According to PBEsol, tetragonal IrFeCaGe2 (I-4m2) has a cell volume per atom of 16.9 Å³/atom.

According to vdW-DF3-opt1, YIrSi3 (I4mm) has an E_form of -0.79 eV per atom.

At the PBEsol level, Fe6Cu3PdRu2 (P4/mmm) (on the lattice of Fe6Cu3PdNi2) shows an average nearest-neighbor distance ⟨dNN⟩ of 2.512 angstrom and an average of the 12 shortest interatomic distances from the Ru site of 2.531 angstrom.

According to rVV10, C20H10N2 (P-1) (remark: without LO-TO splitting) has a maximum zone-center phonon frequency (no LO-TO splitting) of 3134 cm-1.

According to OFR2, Ag2CdGeSeTe3 (Aem2) (Cm order with 42% unlike pairs) has a calculated VBM–CBM gap of 0.00 eV.

According to MS0, Pb3Si13 (R3m) (+1.5% uniaxial strain along [0001]) has a density of states within about 0.4 eV of the Fermi energy of 0.121 states/eV per atom.

According to vdW-DF-C09, beta-TiAl2O5 ((001) in-plane biaxial strain of +2.4%) has a calculated VBM–CBM gap of 2.93 eV.

According to HSE06, Mg2HgZnS4 (R3m) (R3m order with 40% unlike pairs) has a total energy with respect to the R3m configuration with 20% unlike-atom pairs of 0.450 meV atom⁻¹.

At the r2SCAN+D3(BJ) level, trigonal Pt3SnTe8 (P-3m1) shows an E_form of -0.37 eV per atom.

At the PBEsol level, tetragonal Zn2PdMgTi8 (I4/mmm) shows a density of states within about 0.4 eV of the Fermi energy of 0.934 states/eV per atom, a Voigt–Reuss–Hill shear modulus of 43.39 GPa, an E_Hill of 115.8 GPa, a stiffness matrix element C11 of 150.3 GPa, a stiffness matrix element C12 of 84.93 GPa and a stiffness matrix element C13 of 111.8 GPa.

At the SCAN level, orthorhombic Pb3Sn5Si2 (Imm2) ((010) in-plane biaxial strain of -3%) (remark: doubtful) shows an E_strained − E_unstrained of 14.80 meV atom⁻¹.

According to PBEsol+DMFT, FeCo3Si2 (Cm) (Cm order with 53% unlike pairs) has a largest local d moment surviving at long times in the paramagnet of 1.006 Bohr magnetons, a maximum instantaneous local moment of a d shell of 1.749 Bohr magnetons and an effective mass enhancement of 2.242.

According to PBEsol, tetragonal Ni2TaHg (P4/mmm) has a lowest zone-center optical phonon frequency (negative if imaginary) of 74.33 cm-1.

At the PET-MAD-S 1.6 (machine-learned potential) level, Ir8Ni3 (C2/m) (at 7.5 GPa) shows a cell volume per atom of 13.0 Å³/atom.

At the HSE06+D3(BJ) level, Nb2GeSTe (P3m1) shows a calculated VBM–CBM gap of 0.00 eV.

At the r2SCAN level, trigonal InNbZrC (P-3m1) shows a bulk modulus B of 145 GPa.

According to HSE06, rhombohedral RuFeCa3S8 (R3m) has a total magnetic moment per atom of 0.31 μB/atom.

At the r2SCAN level, cubic double perovskite Sr2WCdO6 (Fm-3m) shows a density of 6.771 g/cm^3, an average nearest-neighbor distance ⟨dNN⟩ of 2.138 angstrom, a cell parameter a of 8.226 angstrom and an average of the 6 shortest interatomic distances from the W site of 1.907 angstrom.

According to PBEsol, tetragonal Cr2YGe2 (I4/mmm) has a cell volume per atom of 16.7 Å³/atom.

At the rMS-RPBEl level, WC-type NbN (P-6m2) (sheared by +0.75% between the [1-100] and [0001] axes) shows a density of states within about 0.2 eV of the Fermi energy of 0.106 states/eV per atom, an E_strained − E_unstrained of 0.495 meV atom⁻¹ and a shear stress σs of 1.684 GPa.

At the PBEsol+SOC level, tetragonal Pt2LuGe2 (I4/mmm) shows a density of states within about 0.4 eV of the Fermi energy of 0.520 states/eV per atom.

At the PET-OMat-S (machine-learned potential) level, rhombohedral ordered Hg0.75Mg0.25Se0.5Te0.5 (R3m) (remark: without LO-TO splitting) shows a maximum zone-center phonon frequency (no LO-TO splitting) of 236 cm-1.

At the WC level, monoclinic ordered AlP0.625As0.375 (Pm) (remark: doubtful: it includes the strain energy of another functional's geometry) shows a total energy with respect to the Amm2 configuration with 38% unlike-atom pairs of -0.408 meV atom⁻¹.

At the HSE06+D3 level, trigonal TeAsBr (P3m1) shows a calculated direct gap Eg,dir of 1.607 eV, a Voigt–Reuss–Hill shear modulus of 16.62 GPa, an E_Hill of 40.54 GPa, an energy relative to the C2/m phase of -22.32 meV atom⁻¹ and a Poisson's ratio (Voigt–Reuss–Hill average) of 0.220.